DFT results

[HSE06] α-CuAlBr₄ (101), thickness t = 10.0 Å: ionization potential (IP) = 7.0 eV
[PBEsol] AsS₂, neutral S vacancy (next to 1 S) in a sheet, 30-atom host supercell: ionization potential (IP) = 5.4 eV
[HSE06] Ba₂GeO₂Te₂ (010) (P2₁/m), thickness t = 6.4 Å: ionization potential (IP) = 5.5 eV
[r2SCAN] BaCa₃Ge₂ (010) (Pmc2₁), thickness t = 9.0 Å: ionization potential (IP) = 2.7 eV
[PBEsol] Ga5N2As2Sb (R3m), (11-20) surface, 5.6 Å film: ionization potential (IP) = 4.9 eV
[HSE06] SrCaZn₂Si₂ (11-20) (P-3m1), thickness t = 8.4 Å: ionization potential (IP) = 3.8 eV
[HSE06+D3] Sc₂Se₃ (R-3m), 2D slab, 2L: ionization potential (IP) = 7.0 eV
[r2SCAN+D4] CsAlSe₂ (110) (Ama2), thickness t = 13.8 Å: ionization potential (IP) = 5.2 eV
[BLYP] SrPtO₃ (10-11) (R-3), thickness t = 9.2 Å: ionization potential (IP) = 4.8 eV
[r2SCAN+rVV10] BaNiSi (001) (Cmce), thickness t = 3.8 Å: ionization potential (IP) = 4.4 eV
[PBEsol] Cr₂InCl₆ (11-20) (P-31m), thickness t = 9.3 Å: ionization potential (IP) = 5.3 eV
[r2SCAN] SrCa₂O₃ (10-10) (P-3m1), thickness t = 12.0 Å: ionization potential (IP) = 2.9 eV
[PBE0@PBE] Ba₂TlPCl₂ (11-20) (P-6m2), thickness t = 6.6 Å: ionization potential (IP) = 3.4 eV
[HISS] In₂GaAlSe₆ (001) (C2/c), thickness t = 7.9 Å: ionization potential (IP) = 6.6 eV
[r2SCAN] Cu₂SnTe₃ (100) (Imm2), thickness t = 4.3 Å: ionization potential (IP) = 4.7 eV
[TASK] Po₃Bi₂ (R-3m), 2D slab, 2L: ionization potential (IP) = 4.7 eV